Computed values

loss of Cl⁺ from gas-phase MoF3Cl⁺ leaving neutral MoF3 | ωB97M-V//ωB97X-D3(BJ) (remark: not checked against measurements) | E_diss at 0 K 6.84 eV
reaction ZrCl(OH)3⁺(g) → ZrCl(OH)2(g) + OH⁺(g) | ωB97M-V//ωB97X-D3(BJ) (remark: not checked against measurements; a structure keeps a stray imaginary mode) | E_diss at 0 K 7.91 eV
gas-phase dissociation InCl2(NHtBu)⁺ → InCl2⁺ + NHtBu | ωB97M-V//ωB97X-D3(BJ) (remark: not checked against measurements; the ion is at best metastable) | E_diss at 0 K 2.52 eV
gas-phase dissociation LaCl2(NEtMe)⁺ → LaCl2 + NEtMe⁺ (rearranged) | ωB97M-V//ωB97X-D3(BJ) (remark: not checked against measurements) | E_diss at 0 K 1.52 eV
the gas-phase dissociation ZrCpCl⁺ → ZrCp⁺ + Cl | ωB97M-V//ωB97X-D3(BJ) (remark: not checked against measurements) | E_diss at 0 K 4.77 eV
the gas-phase dissociation GeMe2(tBu)⁻ → GeMe(tBu)⁻ + CH3 | ωB97M-V//ωB97X-D3(BJ) (remark: not checked against measurements) | E_diss at 0 K 2.77 eV
the gas-phase dissociation PH2I⁺ → PHI + H⁺ | ωB97M-V//ωB97X-D3(BJ) (remark: not checked against measurements) | E_diss at 0 K 7.47 eV
loss of Cl⁺ from gas-phase AlCl(NH3)⁺ leaving neutral Al(NH3) | ωB97M-V//ωB97X-D3(BJ) (remark: not checked against measurements; a structure keeps a stray imaginary mode) | E_diss at 0 K 10.91 eV
gas-phase dissociation TaCl5(AsH3)⁺ (in loosely held pieces) → TaCl4(AsH3)⁺ + Cl | ωB97M-V//ωB97X-D3(BJ) (remark: not checked against measurements; DFT may falsely share the charge between the ion's pieces) | E_diss at 0 K 1.24 eV
gas-phase dissociation FeCpMe(CO)⁻ → FeMe(CO)⁻ + Cp | ωB97M-V//ωB97X-D3(BJ) (remark: not checked against measurements; spin-contaminated) | E_diss at 0 K 3.06 eV
gas-phase dissociation AlCl(NEtMe)⁺ (rearranged) → Al(NEtMe) + Cl⁺ | ωB97M-V//ωB97X-D3(BJ) (remark: not checked against measurements) | E_diss at 0 K 9.72 eV
gas-phase dissociation SeMe(SiH3)⁻ (in loosely held pieces) → Se(SiH3)⁻ + CH3 | ωB97M-V//ωB97X-D3(BJ) (remark: not checked against measurements) | E_diss at 0 K 0.05 eV
the gas-phase dissociation PdOBr⁻ → PdO + Br⁻ | ωB97M-V//ωB97X-D3(BJ) (remark: not checked against measurements) | E_diss at 0 K 2.39 eV
gas-phase dissociation SiHMe3⁺ → SiMe3⁺ + H | ωB97M-V//ωB97X-D3(BJ) (remark: not checked against measurements) | E_diss at 0 K 0.48 eV
Cl⁻ formation from gas-phase Ta(SiH3)Cl4⁻ by neutral loss of Ta(SiH3)Cl3 | ωB97M-V//ωB97X-D3(BJ) (remark: not checked against measurements) | E_diss at 0 K 2.71 eV
reaction Si2H3⁺(g) → SiH2(g) + SiH⁺(g), parent molecule: disilenyl radical | ωB97M-V//ωB97X-D3(BJ) (remark: not checked against measurements) | E_diss at 0 K 2.74 eV